DFT results

formula; space group; functional; heat of formation [eV atom⁻¹]
W3Ru; Immm, no. 71; r2SCAN; 0.16